Simulation summary

freestanding HfO2 membrane with (001) faces and 4 cation layers, derived from the polar oIII polymorph (Pca2_1), c-axis polarization, per 26 Å² cell: 1 extra F⁻ on the positive side, 1 F in place of O on the negative side by PBEsol on r2SCAN+rVV10 geometries (remark: not checked against measurements) → surface energy (mean of both faces, relative to the crystal and free HF and H2O at 0 K) 1.1 J/m2, energy relative to the bulk monoclinic (P21/c) phase and free HF and H2O at 0 K 508.9 meV per cation, energy of the crystal that it was cut from relative to the bulk monoclinic (P21/c) phase 60.0 meV per cation, vacuum level at the polarization's positive face minus that at its negative face -1.02 eV